Computed values

r2SCAN gives antimony substituting for silicon at the (211) twin boundary in C11b WSi2 (Si-site substitution, d = 2.5 Å from the GB plane, GB area per solute 0.85 nm²) (remark: not checked against measurements) a ΔE_seg from a substitutional site in bulk WSi2 (negative = attractive) of -0.46 eV.
PBEsol gives W replacing Si at the coincidence heterointerface of the tetragonal polymorph of WSi2, (110) face, and the Ti-terminated (111) face of TiN (Γ = 1/0.71 nm⁻² (antisite atoms), 4:9 surface-cell registry, azimuthal rotation 0.2°, TiN strained 1.2% and 0.4%) (remark: not checked against measurements; an idealized interface, with no sites tried inside the TiN) a minimum segregation energy over all sites, relative to a substitutional site in bulk WSi2 (negative if bound) of -2.45 eV.
r2SCAN gives S substituting for W at the coincidence interface of tetragonal WSi2(110) with Si-terminated 3C-SiC(111) (areal solute density 1/0.71 nm⁻², commensurate 4:9 surface cells, θ = 0.2°, ε(SiC) = -1.7%, -2.5%) (remark: not checked against measurements; an idealized interface, with no sites tried inside the SiC; the solute relaxes over 1 Å off that site) a minimum segregation energy over all sites, relative to a substitutional site in bulk WSi2 (negative if bound) of -4.05 eV.